First-principles data

compound	symmetry	theory	largest longitudinal e [C/m²]
Ba2BiAlTe5	Cmc21	r2SCAN+rVV10 and r2SCAN	0.25